Calculated properties

r2SCAN+rVV10//rev-vdW-DF2 gives Al(C2H5)3* → Al(C2H5)2* + C2H5* on Al-terminated θ-CuAl2(001) with 21.9 preadsorbed Cu atoms per nm² (periodic surface cell of 1.46 square nanometres) (remark: the same calculation in rev-vdW-DF2 missed its lab check on clean surfaces' barriers; the surface itself rearranges; the layer rearranges into a lower form than its reference; an adsorbed state may be short-lived; the layer has a lower arrangement that the search missed; counts from the reactant's rearranged layer; the layer is metastable) an ETS − EIS, with the adsorbed reactant as initial state of 0.45 eV.
r2SCAN-D4//ωB97X-D3(BJ) gives electron-impact cracking of SnF(NH2)2 gas to SnF(NH2)⁺ + NH2 + 2e⁻ (remark: not checked against measurements) a minimum energy thermochemically required for the reaction at 0 K of 10.17 eV.